formula & space group & system & functional & result & measured \\
\hline
1T-HfS2 & P-3m1, no. 164 & +1% (0001) biaxial strain & PBE+D3(BJ) & lowest optical phonon at the zone centre (negative if imaginary) 149.9 cm⁻¹; mean electronic relative permittivity 8.750; long-wavelength refractive index (mean over directions) 2.958 & unstrained HfS2 (P-3m1): electronic permittivity = 6.2 (in the basal plane, infrared reflectivity), refractive index = 2.49 \\
HfZrAl3C4 & P-6m2 & - & PET-OMat-S (machine-learned potential) & lowest optical phonon at the zone centre (negative if imaginary) 57.71 cm⁻¹ & - \\
CaF2 & Pmc2_1, no. 26 & +3.38% [100]/[010] shear strain & PBE & lowest optical phonon at the zone centre (negative if imaginary) 92.11 cm⁻¹; mean electronic relative permittivity 2.240 & unstrained CaF2 (Fm-3m): electronic permittivity = 2.05 \\
MoP & P-6m2 & -2.4% uniaxial strain along [0001], other dimensions held & SevenNet-0 (machine-learned potential) & lowest optical phonon at the zone centre (negative if imaginary) 297.6 cm⁻¹ & - \\